normal spinel MgAl2O4 by DFT (PBEsol) → low-frequency dielectric constant 8.3 [experiment: static permittivity = 8.18 (spinel, single crystal, at 1 MHz, two-terminal with edge corrections)]
BaSi6N8O (No. 44), -3.6% biaxial strain in the (001) plane by r2SCAN meta-GGA → low-frequency dielectric constant 10.7
CdB2SiO6 (R-3), on the lattice of CdB2GeO6 by DFT (PBEsol) → low-frequency dielectric constant 11.1
CsNbBr6 (No. 166), on the lattice of CsNbCl6 by DFT (PBEsol) (remark: doubtful) → low-frequency dielectric constant 17.4
ordered Mg0.5Cd0.25Zn0.25Se (No. 156) by DFT (PBEsol) (remark: doubtful) → low-frequency dielectric constant 8.9
InGaAlN3 (No. 186) by DFT (PBEsol) (remark: doubtful) → low-frequency dielectric constant 11.1
SrAl2Te4 (No. 125), -3% biaxial strain in the (110) plane by DFT (PBEsol) (remark: doubtful) → low-frequency dielectric constant 11.8
CsNaSe (No. 129) by r2SCAN meta-GGA → low-frequency dielectric constant 8.2
Ba2SrSO6 (Fm-3m) by DFT (PBEsol) → low-frequency dielectric constant 16.4
BeCu2Br3Cl (No. 8) by DFT (PBEsol) → low-frequency dielectric constant 6.0
Cs2Ag2TiS4 (C222) by DFT (PBEsol) → low-frequency dielectric constant 9.7
Na3GaP2O8 (No. 12), on the lattice of Na3InP2O8 by DFT (PBEsol) → low-frequency dielectric constant 14.2
brownmillerite Sr2In2O5 (No. 46) by DFT (PBEsol) (remark: doubtful) → low-frequency dielectric constant 13.8
Na2Pb2S3 (C2/m), +1.5% uniaxial strain along [001] by DFT (PBEsol) → low-frequency dielectric constant 37.2
TiO2-II (Pbcn), +2.4% uniaxial strain along [010] by r²SCAN+D3(BJ)-ATM → low-frequency dielectric constant 60.1 [experiment: unstrained TiO2 (rutile, P42/mnm): static permittivity = 85 (microwave substrate)]
LiNbO3-type ZnGeO3, -1% uniaxial strain along [11-20] by DFT (PBEsol) → low-frequency dielectric constant 18.5
Ga4Al2P3As3 (P-4m2), +1.5% uniaxial strain along [100] by r2SCAN meta-GGA → low-frequency dielectric constant 11.6
ordered Mg0.25Zn0.75Te0.5S0.25Se0.25 (No. 38) by DFT (PBEsol) (remark: doubtful) → low-frequency dielectric constant 10.3
K2LiAlH6 (Fm-3m), -0.8% biaxial strain in the (001) plane by DFT (PBEsol) → low-frequency dielectric constant 8.8
ordered Ba0.5Sr0.5SeO3 (No. 148), +1.5% uniaxial strain along [1-100] by DFT (PBEsol) → low-frequency dielectric constant 11.4
Sr2LuPO6 (Fm-3m), started as C2/m by r2SCAN meta-GGA → low-frequency dielectric constant 19.0
Mg4CdSe5 (R3m) by DFT (PBEsol) → low-frequency dielectric constant 7.8
MgSnBr6 (R-3), -3% biaxial strain in the (0001) plane by DFT (PBEsol) (remark: doubtful) → low-frequency dielectric constant 11.7
K3VO4 (I-42m), +2% biaxial strain in the (001) plane, other dimensions held by DFT (PBEsol) → low-frequency dielectric constant 7.2